crystal & method & energy above the composition-weighted average of the unstrained binaries [meV per cation] \\
\hline
Sn in Al39Ga9N48 at +1.5% strain & HSE (32% exact exchange) & 8 \\
C in Al34Ga12In2N48 & HSE (32% exact exchange) & 31 \\